Computed values

scalar-relativistic r2SCAN predicts that a neutral Zn atom interacting with a neutral W atom in vacuum (lowest state found, positive when the dipole vector (− to +) points toward W) has a net electric dipole at a pair distance of 2.4 Å of 0.60 D.
ωB97M-V without VV10//ωB97X-D3(BJ) predicts that gaseous GaF3(NCMe) (name: (acetonitrile)trifluorogallium) has a dipole moment μ of 9.92 D.
scalar-relativistic r2SCAN gives a neutral Kr atom interacting with a neutral Sr atom in vacuum (lowest state found, positive when the dipole vector (− to +) points toward Sr) a net electric dipole at a pair distance of 3.5 Å of -2.03 D, a net electric dipole at a pair distance of 3.75 Å of -1.54 D and a net electric dipole at a pair distance of 4 Å of -1.10 D.
scalar-relativistic r2SCAN gives an isolated pair of neutral S and Nb atoms (lowest electronic state found, positive if the Nb end is positive) a net electric dipole at a pair distance of 0.2 Å of 0.65 D, a net electric dipole at a pair distance of 0.25 Å of 1.24 D, a net electric dipole at a pair distance of 0.3 Å of 0.31 D, a net electric dipole at a pair distance of 0.35 Å of -0.37 D, a net electric dipole at a pair distance of 0.4 Å of -0.65 D and a net electric dipole at a pair distance of 0.45 Å of -1.02 D.
PBE0-D3(BJ) predicts that gaseous Ti(OMe)4(thf) (thf: tetrahydrofuran) has a μ of 1.65 D, a HOMO level of -7.20 eV, a calculated ε$_{LUMO}$ − ε$_{HOMO}$ of 6.61 eV, a zero-point vibrational correction of 751.5 kJ mol⁻¹, a standard molar entropy S°_m(298 K) of 631 J/(mol K) and a harmonic wavenumber of the most intense infrared absorption of 1150 cm-1.
rev-vdW-DF2 predicts that gaseous Fe(tmeda)(hfac)2 (from the crystal with space group C2/c, 2 formula units per primitive cell) has a μ of 7.70 D, a mean r(Fe–O) of 2.013 Å and a mean r(Fe–N) of 2.270 Å.
ωB97M-V without VV10//ωB97X-D3(BJ) predicts that gaseous GaOI (name: iodooxogallium) has a dipole moment μ of 4.73 D.
scalar-relativistic r2SCAN gives an isolated pair of neutral Cu and Ag atoms (lowest electronic state found, positive if the Ag end is positive) a net electric dipole at a pair distance of 0.7 Å of 0.84 D, a net electric dipole at a pair distance of 0.8 Å of 1.11 D, a net electric dipole at a pair distance of 0.9 Å of 1.10 D, a net electric dipole at a pair distance of 1 Å of 0.59 D, a net electric dipole at a pair distance of 1.1 Å of 0.26 D and a net electric dipole at a pair distance of 1.2 Å of -0.21 D.
PBE0-D3(BJ) predicts that gaseous ZrCl(NMe2)3 has a μ of 3.29 D, a HOMO level of -6.41 eV, a calculated ε$_{LUMO}$ − ε$_{HOMO}$ of 6.03 eV, a zero-point vibrational correction of 643.8 kJ mol⁻¹, a standard molar entropy S°_m(298 K) of 556 J/(mol K) and a harmonic wavenumber of the most intense infrared absorption of 2976 cm-1.
ωB97M-V without VV10//ωB97X-D3(BJ) predicts that gaseous Ir(C5Me5)(cod) (name: (1,5-cyclooctadiene)(pentamethylcyclopentadienyl)iridium) has a dipole moment μ of 2.17 D.
ωB97M-V without VV10//ωB97X-D3(BJ) predicts that gaseous IrBr4 (name: iridium tetrabromide) (remark: a ground state's spin is unsure) has a dipole moment μ of 0.00 D.
ωB97X-D3(BJ) gives gaseous Hf(OSi(NH2)3)(CH3)Cp2 a μ of 0.73 D.
ωB97X-D3(BJ) gives gaseous NiH(CH3)(CO)3 (remark: a species has a lower, rearranged form) a μ of 0.01 D.
PBE0-D3(BJ) gives gaseous P(vinyl)3 a μ of 1.04 D, a HOMO level of -6.33 eV, a calculated ε$_{LUMO}$ − ε$_{HOMO}$ of 5.71 eV, a zero-point vibrational correction of 339.0 kJ mol⁻¹, a standard molar entropy S°_m(298 K) of 381 J/(mol K) and a harmonic wavenumber of the most intense infrared absorption of 956 cm-1.
PBE0-D3(BJ) predicts that gaseous GeCl2(OH2) has a μ of 2.61 D, a HOMO level of -7.75 eV, a calculated ε$_{LUMO}$ − ε$_{HOMO}$ of 6.20 eV, a zero-point vibrational correction of 71.8 kJ mol⁻¹, a standard molar entropy S°_m(298 K) of 353 J/(mol K) and a harmonic wavenumber of the most intense infrared absorption of 607 cm-1.
scalar-relativistic r2SCAN predicts that a neutral Be atom interacting with a neutral Ba atom in vacuum (lowest state found, positive when the dipole vector (− to +) points toward Ba) has a net electric dipole at a pair distance of 0.4 Å of 1.39 D, a net electric dipole at a pair distance of 0.45 Å of 4.51 D, a net electric dipole at a pair distance of 0.5 Å of 3.57 D, a net electric dipole at a pair distance of 0.6 Å of 0.71 D, a net electric dipole at a pair distance of 0.7 Å of -0.45 D and a net electric dipole at a pair distance of 0.8 Å of 0.84 D.
PBE0-D3(BJ) gives gaseous [Zr(OiPr)4]2 a μ of 0.08 D, a HOMO level of -7.22 eV, a calculated ε$_{LUMO}$ − ε$_{HOMO}$ of 6.96 eV, a zero-point vibrational correction of 2061.6 kJ mol⁻¹, a standard molar entropy S°_m(298 K) of 1176 J/(mol K) and a harmonic wavenumber of the most intense infrared absorption of 1205 cm-1.
scalar-relativistic r2SCAN gives a neutral Al atom interacting with a neutral Cr atom in vacuum (lowest state found, positive when the dipole vector (− to +) points toward Cr) a net electric dipole at a pair distance of 0.45 Å of 4.81 D, a net electric dipole at a pair distance of 0.5 Å of 4.17 D, a net electric dipole at a pair distance of 0.6 Å of 2.75 D, a net electric dipole at a pair distance of 0.7 Å of 1.50 D, a net electric dipole at a pair distance of 0.8 Å of 1.09 D and a net electric dipole at a pair distance of 0.9 Å of 1.88 D.
PBE0-D3(BJ) predicts that gaseous WBr3 has a μ of 0.00 D, a HOMO level of -6.51 eV, a calculated ε$_{LUMO}$ − ε$_{HOMO}$ of 3.42 eV, a zero-point vibrational correction of 6.1 kJ mol⁻¹, a standard molar entropy S°_m(298 K) of 377 J/(mol K) and a harmonic wavenumber of the most intense infrared absorption of 295 cm-1.
ωB97M-V without VV10//ωB97X-D3(BJ) predicts that gaseous H2S2 (name: disulfane) has a dipole moment μ of 1.10 D.
PBE0-D3(BJ) gives gaseous BiCl2(OH) a μ of 2.70 D, a HOMO level of -8.78 eV, a calculated ε$_{LUMO}$ − ε$_{HOMO}$ of 6.84 eV, a zero-point vibrational correction of 39.2 kJ mol⁻¹, a standard molar entropy S°_m(298 K) of 357 J/(mol K) and a harmonic wavenumber of the most intense infrared absorption of 216 cm-1.
ωB97X-D3(BJ) predicts that gaseous MoH(N(SiH3)2)(CO)5 has a μ of 2.38 D.
ωB97X-D3(BJ) predicts that gaseous Zn(SiHCl2)(C2H5) has a μ of 2.64 D.
ωB97M-V without VV10//ωB97X-D3(BJ) gives gaseous PtMe(cod) (name: (1,5-cyclooctadiene)(methyl)platinum) a dipole moment μ of 3.67 D.